Relaxed structures from a DFT study of interstitial O near the interface of amorphous ZrO2 on amorphous Al2O3

They can include metastable forms and reference structures, such as a clean host or a free molecule. Learned potentials proposed many of the starting structures, and made any amorphous part.

A periodic cell (Al52O159Zr40, charge -1, net moment 1 μB), relaxed in HSE06:
251
Lattice="11 0 0 0 11 0 0 0 23.5601" pbc="T T T"
O 6.55 2.705 -0.001
O 0.723 4.506 0.102
Zr 0.012 6.522 0.21
Zr 1.103 9.462 0.32
O 9.642 3.079 0.352
O 7.027 7.26 0.415
O 2.299 0.114 0.486
Zr 4.624 2.208 0.483
O 3.878 5.341 0.496
Zr 8.133 1.887 0.946
O 9.866 8.139 1.023
Zr 7.937 8.893 1.026
Zr 4.388 9.988 1.057
O 8.477 10.971 1.398
O 7.36 4.977 1.534
O 1.334 7.639 1.458
O 4.305 7.699 1.47
O 0.834 1.894 1.6
O 6.202 9.747 1.761
O 4.211 0.995 2.005
Zr 5.364 5.67 1.967
O 4.938 3.6 2.085
Zr 10.877 3.717 2.077
O 10.147 5.677 2.051
O 0.537 9.963 2.226
O 6.759 1.526 2.563
O 3.119 9.777 2.64
Zr 1.976 0.574 2.745
O 9.057 3.056 2.827
Zr 10.617 8.175 2.943
O 1.557 4.211 2.997
O 8.453 8.97 3.085
Zr 2.962 7.834 3.256
Zr 8.324 5.279 3.364
O 3.896 6.044 3.4
O 6.696 6.655 3.361
Zr 7.353 10.76 3.373
Zr 5.119 2.302 3.678
O 1.19 7.035 3.922
O 3.218 1.566 4.125
O 6.929 3.939 4.206
O 8.921 0.645 4.306
O 9.437 6.979 4.316
O 0.922 0.704 4.466
O 9.736 4.132 4.474
Zr 2.613 4.781 4.506
O 6.095 9.612 4.493
O 4.392 3.856 4.769
O 10.985 9.041 4.809
Zr 7.502 7.923 4.872
Zr 8.376 2.53 5.006
O 3.469 8.37 5.096
O 6.401 1.549 5.226
O 1.69 3.322 5.641
Zr 10.336 10.798 5.566
O 7.537 6.01 5.747
Zr 0.172 7.157 5.763
O 8.585 9.453 5.768
Zr 2.284 1.36 5.984
Zr 5.884 4.707 6.015
O 1.744 5.839 6.076
Zr 4.786 9.423 6.163
O 4.134 0.387 6.302
O 10.009 1.873 6.298
O 10.284 5.542 6.616
O 4.292 5.918 6.576
O 6.451 8.292 6.615
O 7.777 3.534 6.69
O 1.269 10.831 6.788
O 4.92 3.228 7.218
Zr 0.731 4.139 7.241
Zr 5.771 1.356 7.437
O 1.057 8.034 7.367
O 7.775 0.743 7.646
Zr 8.471 5.335 7.598
O 9.931 10.41 7.62
Zr 2.941 6.844 7.661
Zr 7.847 9.495 7.675
O 1.617 2.338 7.924
O 6.445 5.258 8.028
O 8.832 7.545 7.992
O 3.727 8.717 7.952
O 5.815 10.297 7.954
Zr 9.514 1.563 8.261
O 10.028 3.697 8.406
Zr 0.735 9.809 8.447
O 1.631 5.413 8.518
O 3.969 0.963 8.903
Zr 5.105 4.187 9.032
O 6.155 2.373 9.245
O 0.014 0.725 9.52
O 4.111 6.038 9.467
Zr 4.311 10.021 9.532
O 8.632 5.552 9.621
O 8.439 9.512 9.668
Zr 2.263 1.747 9.776
O 3.228 3.619 9.804
O 2.183 10.376 9.818
Zr 9.392 7.497 9.989
O 0.06 8.681 10.043
O 8.956 2.171 10.131
O 5.789 8.501 10.172
O 2.293 7.386 10.305
Zr 2.166 5.327 10.486
Zr 9.627 4.054 10.621
O 0.821 3.761 10.665
O 5.767 10.954 10.741
Zr 5.607 1.898 11.132
O 5.625 4.045 11.071
O 10.617 6.091 11.124
Zr 4.491 7.27 11.094
Zr 7.25 9.678 11.251
Zr 10.181 0.844 11.45
O 3.695 1.611 11.471
O 3.667 9.095 11.462
O 8.376 7.882 11.644
Zr 1.56 8.937 11.554
O 1.282 1.444 11.746
O 8.202 0.388 11.976
O 8.268 4.469 12.167
O 3.251 5.915 12.216
O 6.156 6.563 12.23
O 10.178 2.714 12.265
Al 6.547 4.835 12.281
O 10.948 10.108 12.299
Al 0.874 3.179 12.371
Al 2.721 1.228 12.918
Al 10.775 6.287 12.88
O 6.455 2.132 12.957
O 1.144 7.461 13.033
O 0.66 4.781 13.242
Al 7.517 7.369 13.158
O 6.933 9.123 13.221
O 2.106 10.481 13.409
Al 8.111 1.371 13.534
O 2.202 2.901 13.55
O 9.104 6.346 13.711
Al 2.748 6.602 13.813
O 4.228 0.663 13.852
O 9.809 0.748 13.88
O 6.63 4.649 14.048
Al 8.417 4.579 14.129
Al 0.309 10.68 14.061
O 3.553 8.203 14.161
Al 5.61 1.552 14.417
Al 3.565 10.027 14.439
O 8.656 2.848 14.466
O 7.02 0.5 14.742
O 4.38 5.887 14.679
Al 1.511 4.08 14.846
O 6.767 7.321 14.933
Al 6.848 9.734 14.873
O 0.847 1.198 15.084
Al 10.219 2.126 15.099
Al 4.906 7.553 15.198
Al 5.413 4.646 15.305
O 1.943 5.826 15.26
O 10.811 9.654 15.418
O 10.828 3.832 15.519
O 5.177 9.517 15.461
O 5.22 2.852 15.559
O 8.224 9.192 15.84
O 8.425 5.228 15.973
O 3.036 10.774 15.968
Al 8.207 7.315 16.08
Al 2.177 1.325 16.223
O 2.379 3.179 16.17
O 9.977 7.094 16.396
O 9.628 1.233 16.513
Al 10.224 5.189 16.62
Al 9.322 10.434 16.55
Al 0.043 8.471 16.707
O 4.332 7.397 16.862
Al 2.217 6.244 16.996
O 5.849 4.915 17.056
Al 4.35 10.294 17.166
Al 5.487 2.422 17.317
O 5.26 0.752 17.411
O 1.612 7.92 17.36
O 7.229 2.862 17.542
Al 7.628 4.673 17.505
O 0.679 5.523 17.57
O 7.372 7.175 17.676
Al 8.495 1.671 17.755
O 10.339 9.714 17.837
O 8.007 10.994 17.805
O 2.441 1.528 17.931
Al 2.524 3.371 17.959
Al 5.632 7.641 17.993
O 9.544 4.365 18.101
O 3.159 5.183 18.059
O 5.558 9.365 18.209
O 2.989 10.051 18.408
O 4.372 3.169 18.539
Al 4.864 4.986 18.608
Al 2.119 8.654 18.896
Al 6.906 10.244 18.91
O 1.146 3.552 19.129
Al 0.119 5.058 19.242
O 7.598 5.136 19.249
O 9.111 2.054 19.327
O 5.298 6.588 19.332
Al 2.675 0.496 19.433
Al 8.036 6.97 19.436
Al 10.663 10.377 19.457
O 0.854 0.613 19.747
O 9.763 6.837 19.663
O 7.708 8.864 19.686
Al 8.772 3.832 19.757
O 0.656 8.975 19.858
O 3.012 7.914 20.203
O 6.676 0.43 20.281
O 1.106 6.209 20.256
O 2.75 2.003 20.434
Al 0.995 2.294 20.357
O 5.285 4.429 20.398
Al 3.952 3.227 20.605
Al 0.005 7.544 20.646
O 9.428 10.816 20.61
Al 8.236 1.294 20.741
O 10.216 4.235 20.708
O 3.721 10.642 20.771
O 7.775 3.038 21.012
Al 5.764 6.047 21.093
Al 2.681 6.304 21.057
O 7.274 6.978 21.127
O 2.951 4.527 21.381
Al 7.242 8.705 21.382
Al 3.958 8.899 21.364
Al 5.255 0.288 21.46
O 5.037 2.229 21.626
O 5.653 9.371 21.648
Al 6.369 3.422 21.89
O 4.382 6.929 21.886
O 0.474 2.413 22.05
O 0.103 8.05 22.35
Al 9.444 10.694 22.375
O 8.412 1.08 22.528
Al 10.356 3.865 22.486
O 6.424 5.058 22.498
O 8.348 9.33 22.594
O 2.036 6.388 22.782
O 9.399 5.529 22.912
O 0.026 10.943 23.045
O 3.167 8.871 23.058
O 5.059 0.328 23.24
Al 2.505 4.53 23.154
Al 1.257 1.516 23.444
O 2.772 2.759 23.455
Al 7.722 5.718 23.491
Al 3.554 7.067 23.524

A periodic cell (Al52O159Zr40, charge -2), relaxed in HSE06:
251
Lattice="11 0 0 0 11 0 0 0 23.5601" pbc="T T T"
O 6.566 2.721 0.006
O 0.727 4.511 0.056
O 9.619 3.091 0.33
Zr 10.977 6.471 0.266
Zr 1.115 9.47 0.259
O 2.301 0.119 0.429
O 6.878 7.198 0.444
Zr 4.665 2.218 0.518
O 3.907 5.361 0.499
Zr 8.149 1.828 0.946
O 9.694 7.965 1.114
Zr 7.847 8.837 1.069
Zr 4.345 10.005 1.069
O 8.396 10.874 1.371
O 1.23 7.695 1.456
O 4.249 7.733 1.488
O 0.852 1.893 1.579
O 7.388 4.995 1.584
O 6.12 9.697 1.821
O 4.112 1.003 2.003
O 10.091 5.542 2.022
Zr 5.407 5.707 1.972
O 4.942 3.62 2.089
Zr 10.703 3.584 2.2
O 0.467 10.028 2.155
O 6.613 1.463 2.464
O 3.047 9.785 2.649
Zr 1.958 0.605 2.739
O 9.079 2.449 2.681
Zr 10.626 8.295 2.918
O 1.496 4.145 3.002
O 8.413 9.015 3.127
Zr 2.971 7.847 3.295
Zr 8.38 5.39 3.414
O 3.871 6.05 3.381
O 6.66 6.73 3.379
Zr 7.322 10.797 3.36
Zr 5.108 2.306 3.68
O 1.18 7.077 3.882
O 3.208 1.598 4.142
O 7.005 3.96 4.156
O 9.728 4.125 4.26
O 9.466 7.048 4.299
O 8.847 0.581 4.439
Zr 2.594 4.746 4.432
O 0.914 0.727 4.471
O 6.111 9.667 4.549
O 4.425 3.897 4.745
O 0.038 9.097 4.799
Zr 8.518 2.595 4.897
Zr 7.501 7.972 4.893
O 3.492 8.356 5.143
O 6.383 1.604 5.203
Zr 10.341 10.805 5.597
O 1.704 3.335 5.651
O 7.579 6.038 5.718
Zr 0.19 7.186 5.725
O 8.666 9.373 5.845
Zr 2.284 1.381 5.992
Zr 5.956 4.679 5.968
O 1.772 5.858 6.018
Zr 4.799 9.452 6.198
O 4.143 0.413 6.322
O 10.078 1.914 6.291
O 7.82 3.567 6.634
O 10.32 5.607 6.649
O 4.356 5.912 6.612
O 6.455 8.315 6.648
O 1.295 10.843 6.805
O 4.946 3.244 7.191
Zr 0.749 4.174 7.222
O 1.069 8.056 7.342
Zr 5.818 1.387 7.385
O 7.81 0.757 7.627
Zr 8.504 5.341 7.591
Zr 2.984 6.851 7.594
Zr 7.865 9.503 7.706
O 9.958 10.44 7.653
O 1.633 2.369 7.933
O 6.489 5.266 8.001
O 8.813 7.558 8.042
O 3.739 8.737 7.97
O 5.831 10.336 7.968
Zr 9.543 1.59 8.245
O 10.048 3.727 8.401
Zr 0.762 9.805 8.448
O 1.681 5.437 8.489
O 3.982 0.991 8.947
Zr 5.126 4.227 8.987
O 6.174 2.402 9.211
O 0.047 0.761 9.523
O 4.131 6.067 9.47
Zr 4.325 10.048 9.543
O 8.641 5.553 9.627
O 8.459 9.539 9.695
Zr 2.262 1.763 9.78
O 3.262 3.63 9.796
O 2.193 10.381 9.831
Zr 9.399 7.504 10.008
O 0.075 8.683 10.046
O 8.973 2.185 10.117
O 5.799 8.521 10.183
O 2.303 7.393 10.356
Zr 2.206 5.331 10.464
Zr 9.638 4.067 10.617
O 0.85 3.776 10.671
O 5.777 10.978 10.764
O 5.648 4.075 11.039
Zr 5.577 1.933 11.083
O 10.614 6.096 11.137
Zr 4.493 7.291 11.102
Zr 7.256 9.696 11.263
Zr 10.193 0.852 11.437
O 3.681 1.639 11.492
O 3.68 9.119 11.477
Zr 1.572 8.946 11.562
O 8.377 7.894 11.659
O 1.277 1.45 11.763
O 8.222 0.396 11.974
O 8.277 4.481 12.168
O 3.26 5.904 12.221
O 6.158 6.575 12.236
O 10.181 2.724 12.257
Al 6.555 4.848 12.267
O 10.945 10.111 12.3
Al 0.876 3.192 12.377
Al 2.713 1.234 12.931
O 6.445 2.131 12.92
Al 10.779 6.291 12.891
O 1.147 7.462 13.052
Al 7.516 7.378 13.165
O 6.933 9.131 13.232
O 0.647 4.781 13.264
O 2.102 10.478 13.413
Al 8.111 1.382 13.517
O 2.198 2.908 13.562
O 9.103 6.355 13.721
Al 2.747 6.596 13.815
O 4.213 0.667 13.868
O 9.808 0.754 13.885
O 6.63 4.651 14.037
Al 8.417 4.585 14.122
Al 0.302 10.681 14.058
O 3.554 8.199 14.159
Al 5.607 1.563 14.386
Al 3.561 10.024 14.441
O 8.656 2.854 14.459
O 7.016 0.514 14.727
O 4.379 5.887 14.682
Al 1.508 4.074 14.859
O 6.766 7.314 14.936
Al 6.846 9.751 14.877
O 0.846 1.194 15.087
Al 10.215 2.123 15.101
Al 4.908 7.553 15.197
Al 5.42 4.65 15.299
O 1.944 5.82 15.271
O 10.806 9.652 15.42
O 5.228 2.856 15.54
O 10.828 3.822 15.536
O 5.176 9.518 15.457
O 8.22 9.193 15.839
O 8.425 5.223 15.973
O 3.02 10.751 15.975
Al 8.207 7.309 16.078
Al 2.175 1.312 16.229
O 2.378 3.167 16.177
O 9.976 7.092 16.398
O 9.623 1.226 16.512
Al 10.218 5.181 16.629
Al 9.324 10.427 16.554
Al 0.044 8.467 16.707
O 4.336 7.404 16.86
O 5.855 4.917 17.048
Al 2.205 6.236 17.006
Al 4.342 10.28 17.167
Al 5.486 2.411 17.296
O 5.25 0.743 17.384
O 1.609 7.916 17.365
O 7.228 2.849 17.537
Al 7.627 4.66 17.505
O 0.666 5.527 17.586
O 7.377 7.168 17.675
Al 8.494 1.66 17.758
O 10.346 9.71 17.841
O 8.003 10.983 17.804
O 2.434 1.513 17.936
Al 2.537 3.357 17.967
Al 5.636 7.634 17.992
O 9.535 4.346 18.098
O 3.153 5.181 18.062
O 5.558 9.36 18.209
O 2.984 10.039 18.419
O 4.376 3.163 18.497
Al 4.859 4.973 18.603
Al 2.108 8.645 18.909
Al 6.908 10.231 18.916
O 1.147 3.548 19.128
O 7.596 5.12 19.249
O 9.129 2.028 19.326
Al 0.12 5.056 19.262
O 5.303 6.579 19.324
Al 2.678 0.492 19.441
Al 8.032 6.952 19.439
Al 10.665 10.361 19.469
O 9.76 6.818 19.673
O 7.702 8.845 19.684
O 0.855 0.6 19.759
Al 8.773 3.812 19.757
O 0.646 8.953 19.879
O 3.009 7.909 20.207
O 6.673 0.421 20.274
O 1.098 6.205 20.286
O 2.752 2.011 20.425
Al 0.991 2.289 20.357
O 5.259 4.423 20.382
O 9.408 10.762 20.604
Al 8.244 1.266 20.735
Al 3.94 3.234 20.659
O 10.216 4.213 20.708
Al 10.983 7.529 20.685
O 3.724 10.649 20.776
O 7.763 3.006 20.984
Al 5.762 6.027 21.09
Al 2.674 6.311 21.086
O 7.266 6.963 21.122
O 2.944 4.539 21.406
Al 7.23 8.684 21.38
Al 3.964 8.9 21.356
Al 5.263 0.286 21.476
O 5.042 2.224 21.639
O 5.653 9.372 21.632
Al 6.393 3.394 21.909
O 4.393 6.93 21.877
O 0.49 2.397 22.05
O 0.06 8.038 22.39
Al 9.408 10.628 22.378
O 8.412 1.038 22.505
Al 10.372 3.865 22.499
O 6.438 5.037 22.48
O 8.312 9.267 22.626
O 2.052 6.422 22.813
O 9.374 5.54 22.895
O 3.179 8.879 23.041
O 10.994 10.89 23.015
Al 2.508 4.551 23.186
O 5.089 0.322 23.261
Al 1.315 1.568 23.443
O 2.812 2.778 23.456
Al 7.709 5.7 23.515
Al 3.585 7.074 23.522

A periodic cell (Al52O159Zr40, charge -2), relaxed in HSE06:
251
Lattice="11 0 0 0 11 0 0 0 23.5601" pbc="T T T"
Zr 0.002 6.541 0.278
Zr 1.099 9.418 0.315
O 2.348 0.107 0.528
Zr 4.545 2.192 0.472
O 3.914 5.261 0.483
O 6.703 6.769 0.62
Zr 8.152 2.29 0.943
Zr 8.066 8.185 0.929
O 10.16 8.585 0.97
Zr 4.581 9.876 0.975
O 8.681 0.244 1.254
O 4.35 7.656 1.446
O 1.413 7.567 1.488
O 6.485 9.556 1.475
O 7.391 4.609 1.609
O 0.901 1.812 1.762
Zr 5.461 5.627 1.93
O 4.333 0.96 2.026
O 4.914 3.549 2.111
O 9.951 6.253 2.144
O 9.481 3.158 2.251
O 0.864 9.851 2.39
O 6.868 1.58 2.601
O 3.432 9.742 2.623
Zr 2.159 0.427 2.688
O 8.581 8.84 2.947
Zr 10.65 8.133 2.954
Zr 7.556 10.71 2.973
O 1.458 4.263 3.069
Zr 2.986 7.84 3.156
Zr 8.547 5.09 3.278
O 6.926 6.549 3.31
Zr 0.138 2.871 3.417
O 3.939 6.065 3.387
Zr 5.14 2.289 3.672
O 1.276 6.993 3.992
O 3.232 1.5 4.143
O 8.886 0.683 4.293
O 0.779 0.997 4.326
O 6.97 3.878 4.272
O 6.255 9.697 4.326
Zr 2.627 4.907 4.504
O 9.506 6.989 4.523
O 9.636 3.867 4.564
O 4.323 3.843 4.793
Zr 7.572 7.902 4.804
O 0.047 9.079 4.824
O 3.54 8.438 5.011
Zr 8.203 2.471 5.272
O 6.237 1.687 5.421
O 1.456 3.338 5.483
Zr 10.293 10.794 5.548
Zr 0.197 7.182 5.782
O 8.65 9.444 5.766
O 7.438 6.059 5.854
Zr 2.268 1.422 5.991
Zr 5.834 4.71 6.05
Zr 4.846 9.496 6.013
O 1.745 5.809 6.142
O 4.072 0.404 6.349
O 10.017 1.861 6.349
O 4.275 5.968 6.521
O 6.465 8.38 6.515
O 1.23 10.88 6.674
O 10.29 5.633 6.772
O 7.724 3.576 6.865
O 4.839 3.288 7.298
Zr 0.696 4.172 7.252
O 1.103 8.081 7.39
O 7.769 0.81 7.549
Zr 5.706 1.395 7.485
Zr 8.405 5.442 7.608
Zr 7.842 9.533 7.642
O 9.933 10.435 7.638
Zr 2.966 6.874 7.685
O 1.732 2.402 7.86
O 3.762 8.738 7.908
O 5.828 10.329 7.948
O 8.751 7.603 8.032
O 6.375 5.322 8.095
Zr 9.508 1.569 8.289
Zr 0.758 9.847 8.42
O 10.083 3.659 8.456
O 1.627 5.434 8.547
O 3.981 0.996 8.939
Zr 5.09 4.22 9.094
O 6.157 2.409 9.288
O 0.057 0.79 9.515
O 4.081 6.076 9.484
Zr 4.32 10.019 9.489
O 8.652 5.584 9.633
O 8.422 9.579 9.667
Zr 2.271 1.784 9.791
O 2.195 10.395 9.786
O 3.197 3.649 9.87
Zr 9.394 7.542 9.992
O 0.053 8.747 10.014
O 8.94 2.171 10.159
O 5.776 8.511 10.179
O 2.271 7.427 10.329
Zr 2.113 5.365 10.507
Zr 9.619 4.06 10.621
O 0.795 3.772 10.68
O 5.757 10.966 10.739
O 5.587 4.053 11.13
O 10.643 6.127 11.122
Zr 4.468 7.299 11.121
Zr 5.587 1.903 11.156
Zr 7.239 9.701 11.249
Zr 10.174 0.86 11.464
O 3.67 1.611 11.485
O 3.658 9.128 11.466
O 8.378 7.905 11.641
Zr 1.556 8.967 11.558
O 1.269 1.454 11.76
O 8.191 0.404 11.986
O 8.253 4.483 12.173
O 3.237 5.941 12.23
O 6.152 6.588 12.242
O 10.168 2.724 12.283
Al 6.534 4.858 12.303
O 10.929 10.116 12.312
Al 0.863 3.191 12.383
Al 2.7 1.234 12.938
Al 10.771 6.307 12.886
O 6.435 2.128 12.979
O 1.133 7.486 13.046
O 0.656 4.8 13.241
Al 7.521 7.39 13.162
O 6.95 9.142 13.23
O 2.09 10.478 13.416
Al 8.09 1.371 13.548
O 2.19 2.915 13.56
O 9.098 6.359 13.71
Al 2.733 6.611 13.832
O 4.207 0.674 13.868
O 9.788 0.748 13.891
Al 8.402 4.586 14.141
O 6.615 4.66 14.063
Al 0.284 10.675 14.086
O 3.55 8.206 14.159
Al 5.595 1.549 14.444
Al 3.555 10.03 14.448
O 8.635 2.852 14.471
O 4.367 5.89 14.693
O 7.008 0.501 14.757
Al 1.492 4.079 14.859
O 6.764 7.344 14.937
Al 6.845 9.737 14.888
O 0.834 1.202 15.07
Al 10.199 2.128 15.104
Al 4.901 7.561 15.204
Al 5.399 4.645 15.322
O 1.919 5.825 15.274
O 10.799 3.841 15.508
O 5.167 9.529 15.454
O 10.796 9.675 15.475
O 5.223 2.853 15.58
O 8.209 9.211 15.88
O 8.391 5.235 15.978
O 3.015 10.764 15.976
Al 8.191 7.332 16.101
Al 2.144 1.306 16.236
O 2.335 3.164 16.186
O 9.953 7.098 16.415
O 9.634 1.254 16.534
Al 10.172 5.173 16.628
Al 9.304 10.458 16.612
Al 10.997 8.486 16.773
O 4.341 7.427 16.862
Al 2.136 6.224 17.018
O 5.824 4.901 17.073
Al 4.337 10.28 17.178
Al 5.485 2.42 17.348
O 5.227 0.753 17.408
O 1.572 7.903 17.384
Al 7.598 4.692 17.54
O 7.228 2.863 17.623
O 0.615 5.495 17.588
O 7.366 7.168 17.69
O 7.993 0.054 17.823
Al 8.553 1.713 17.821
O 2.36 1.5 17.946
O 10.283 9.714 17.913
Al 2.461 3.343 17.982
Al 5.629 7.643 18.003
O 9.47 4.315 18.082
O 3.098 5.172 18.056
O 5.573 9.372 18.217
O 2.977 10.025 18.404
O 4.306 3.15 18.514
Al 4.8 4.981 18.607
Al 2.097 8.641 18.918
Al 6.919 10.257 18.917
O 1.066 3.523 19.16
Al 0.077 5.067 19.277
O 7.588 5.168 19.287
O 5.265 6.577 19.308
Al 2.632 0.457 19.444
O 9.267 1.997 19.386
Al 8.055 6.997 19.46
Al 10.564 10.325 19.614
O 9.786 6.815 19.677
O 7.788 8.903 19.654
O 0.82 0.53 19.782
Al 8.707 3.79 19.751
O 0.637 8.941 19.873
O 3.003 7.895 20.209
O 6.714 0.358 20.341
Al 0.925 2.208 20.347
O 1.117 6.179 20.266
O 2.684 1.979 20.423
O 5.204 4.424 20.353
Al 3.89 3.208 20.588
O 10.114 4.306 20.708
Al 0.032 7.515 20.685
Al 8.326 1.211 20.806
O 7.596 2.885 20.774
O 3.702 10.617 20.758
O 9.402 10.737 20.856
Al 5.808 6.028 21.047
Al 2.696 6.279 21.074
O 7.229 7.082 21.086
Al 5.234 0.274 21.442
O 2.907 4.491 21.38
Al 7.283 8.812 21.356
Al 3.967 8.87 21.358
O 4.966 2.185 21.57
O 5.645 9.367 21.641
Al 6.331 3.348 21.809
O 4.416 6.887 21.855
O 0.396 2.312 22.07
O 6.534 4.988 22.333
Al 10.386 3.752 22.362
O 0.239 8.026 22.362
O 8.523 1.323 22.592
O 2.107 6.383 22.805
O 8.205 9.322 22.782
Al 9.252 10.797 23.023
Al 2.425 4.537 23.14
O 3.234 8.848 23.062
O 5.054 0.329 23.219
O 8.892 3.852 23.227
O 0.013 10.987 23.242
O 9.059 6.555 23.274
O 0.561 4.603 23.37
O 6.404 2.72 23.519
O 2.657 2.766 23.499
Al 7.804 5.325 23.514
Al 3.636 6.999 23.503
Al 1.224 1.487 23.554
